- Ba<sub>2</sub>V<sub>3</sub>F<sub>12</sub> [No. 2]: r²SCAN+U magnetic moment per atom 0.41 μB/atom